Calculated properties

[harmonic transition-state theory on r2SCAN+rVV10//rev-vdW-DF2] bond scission of adsorbed CH3CH2CHCH2 that gives CH3CHCHCH2* and H* on rhodium (100) (remark: the same calculation in rev-vdW-DF2 missed its lab check on barriers): log10 of the forward rate constant in s⁻¹ (200 °C) = 12.1, log10 of the forward rate constant in s⁻¹ (300 °C) = 12.2, log10 of the forward rate constant in s⁻¹ (400 °C) = 12.3, log10 of the backward rate constant in s⁻¹ (300 °C, per site at unit coverages) = 5.9, log10 of the reaction probability per collision from the gas (300 °C) = 0.0
[r2SCAN+rVV10 with PBEsol's Born charges and ε∞] PbTiO3 perovskite, (111) film, +2% equibiaxial in-plane strain, Cm phase, pseudocubic axes labelled so that a ≤ b ≤ c, single-domain at 0 K and fixed strain (remark: this method missed its lab check; the cell is polar, so this may be a frozen ferroelectric's response; r2SCAN+rVV10 missed a lab check of how strain shifts anatase's soft mode): polarization induced by 1 MV/cm (normal to the film, in the softer sense) = 15.45 μC/cm², energy density stored at 1 MV/cm (normal to the film, in the softer sense) = 8.05 J/cm³
[HSE] V_N + 2H defect close to the Al2O3/GaN(0001) interface, at a depth of 4.1 Å in GaN, measured from interface 1 between its Ga face (0001) and Al2O3 (remark: one site in one model; not checked against measurements): passivation reaction energy (negative if exothermic) exchanging atoms with H2 molecules (Fermi level at mid-gap of GaN) = 0.20 eV
[HSE] α-quartz silica [No. 154], complex of tin at the silicon position and nitrogen at the oxygen position, most stable configuration of each charge state (remark: its two charges lie on unlike sites or axes; not checked against measurements): transition level above valence band (0/-1) = 3.61 eV, pressure coefficient of the transition level's height above the valence band (0/-1) = 12 meV/GPa, pressure coefficient of the transition level's depth below the conduction band (0/-1) = 93 meV/GPa
[r²SCAN] a-In–Ga–Zn–O with cation ratio In:Ga:Zn = 4:1:1, In atom (with a share of the trapped electrons; neighbours O at 2.12, 2.15 and 2.21 Å; nearest metal In at 2.99 Å; 1.71 Å from the defect) at an O vacancy with one H 4.0 Å away (charge -1; as H on metal; the missing O was bonded to 4 In; the metals nearest to the vacant site are In at 1.7 Å, In at 1.9 Å, In at 2.0 Å, Zn at 3.7 Å and Ga at 3.8 Å) (remark: a learned potential made the glass; metals trap two of the electrons, and in HSE06 such forms are almost never as stable as charge +1): gain of s electrons in the atom's sphere (relative to the same atom without the defect) = 0.16
[r2SCAN+rVV10] hydroxylated m-HfO2(-111) slab with 2.3 singly coordinated and 2.3 bridge-bonded OH groups per nm² of surface, O atom (in C7H12NOZr; bonded to H and Zr, and to Hf of the surface) of the adsorbed product of the step O-Zr(C5H5)(NMe2)2* + H2O → O-Zr(C5H5)(NMe2)(OH)* + HNMe2 (earlier: ZrCp(NMe2)3 binds at O-H and loses NMe2 as HNMe2), coverage 0.76 × 10¹⁴ cm⁻² (remark: the product may have lower forms): bond length O-H = 0.96 Å, bond length O-Zr = 2.13 Å, bond length O-Hf (to the surface) = 2.16 Å, height above the adsorbate-free surface's top heavy atom = 0.5 Å
[r²SCAN] NbSi2 [P6222], Ru migration by the vacancy mechanism, on Nb's site, paired with a vacancy of Nb (remark: not checked against measurements): solute-vacancy binding energy (positive if they attract) = 0.40 eV
[r2SCAN+rVV10 on rescaled rev-vdW-DF2 geometries] P diffusion into the Cu(100) surface, 1.7 P·nm⁻², most stable surface site → most stable 2.15–4.3 Å subsurface site (remark: not checked against measurements; the saddle leads to a state with a displaced host atom): overall barrier (without zero-point energy) = 3.70 eV
[r²SCAN] bixbyite indium oxide [No. 206], sodium interstitial, net charge +1 e: on-site force constant of Na (softest direction) = 8.6 eV/Å², on-site force constant of Na (intermediate direction) = 9.2 eV/Å², on-site force constant of Na (stiffest direction) = 9.2 eV/Å²
[RPBE on r2SCAN geometries] amorphous Zr41Si11N48 with one Zr atom replaced by Ti, average over sites (remark: not checked against measurements; a learned potential made the glass): substitution energy (against bulk Ti and bulk Zr) = 0.18 eV
[r2SCAN+rVV10] Pbcn ZrO2 (010) slab in vacuum (6 cation layers), orientation given for a 5.0 × 5.6 × 5.2 Å bulk cell, each surface carrying 1 adsorbed H2O per 26 Å² (remark: not checked against measurements; the Pbcn crystal isn't quite a minimum; it may have no barrier to the lower form; only metastable): mean bond length of OH bound to 2 cations (at the surface) = 2.15 Å, mean Bader charge of OH bound to 2 cations (at the surface) = -0.68 e
[PBE0-D3(BJ) on r2SCAN+rVV10 geometries] hydrogenated amorphous silicon (a-Si:H) containing 10% hydrogen (H12Si108 supercell), reaction Si-H + HBr → Si-Br + H2 of one molecule with one Si-H bond, at a 1.5 Å bond chosen as representative, where the Si under attack has one H neighbor at 1.50 Å and three Si at 2.38, 2.39 and 2.41 Å, and the leaving H is bound to 1 Si (remark: the same calculation in r2SCAN+rVV10 missed its lab check on reaction energies; a learned potential made the glass; some cells of the glass have a lower form): reaction energy (from the free gas and the empty glass, with the by-product removed to the gas, negative if favourable) = -0.21 eV
[B3LYP-D4/C-PCM] third transition state in the aqueous cleavage of the Zn-O bond of Zn(OH)(H2O)2-OZn(OH)(H2O)2 (a cluster model of an oxide of In, Ga, Zn or Sn, such as IGZO or ITO) by two HF, 3 further explicit waters, etchant at 1 mol/L, its parts already together, a path on which the metal first binds the new group; at this point: H transfer: Zn-O distance (bond to the leaving group) = 2.080 Å, magnitude of the imaginary frequency = 476 cm-1
[binary-encounter-Bethe (BEB) theory on G0W0 levels//ωB97X-D3(BJ)] gaseous SiHI2, name: diiodosilyl radical (remark: not checked against measurements): total electron-impact ionization cross section at 10 eV = 0.251 Å², total electron-impact ionization cross section at 12 eV = 1.78 Å², total electron-impact ionization cross section at 15 eV = 4.78 Å², total electron-impact ionization cross section at 20 eV = 8.69 Å², total electron-impact ionization cross section at 30 eV = 13.1 Å², total electron-impact ionization cross section at 50 eV = 15.2 Å²
[r2SCAN on r2SCAN+rVV10 geometries] hydroxyl-covered (0001) face of alpha-Al2O3 bearing 15.3 bridged OH groups per square nanometre, adsorbed product of the step O-H* + SbCl3 → O-SbCl2* + HCl, coverage 0.73 × 10¹⁴ cm⁻² (remark: the product may have lower forms): shift of the vacuum level by the adsorbate (relative to the adsorbate-free surface) = 1.11 eV
[r²SCAN] Ru2Al3 [I4/mmm], free-standing 1.34 nm diameter [100] nanowire, 32 atoms per repeat, as Al19Ru13 (remark: not checked against measurements; magnetic here, unlike the bulk, perhaps spuriously): excess energy over the bulk crystal (0 K, surplus atoms referred to Ru metal) = 0.605 eV/atom, excess energy per nominal surface area (0 K, surplus atoms referred to Ru metal) = 2.40 J/m²